Task: estimate the BEEF-vdW result for cubic YReCo4 [#216].
Answer: mean atomic volume 14.0 Å^3/atom

Task: estimate the r²SCAN result for orthorhombic Ca3LaTe4 [#65] (lattice parameters set to Ca3LaSe4 values).
Answer: density of states N(E) averaged over approximately EF ± 0.2 eV 0.222 states/eV per atom